Compound  Symmetry  System  Theory  Shortest H-Cu distance [Å]
copper  #225  substitutional-interstitial Mn-H pair (Mn on the Cu site), cell with 108 lattice sites, defect–defect distance 3.13 Å, 3 bridging host atoms, H 6-fold coordinated to Cu  r²SCAN  1.83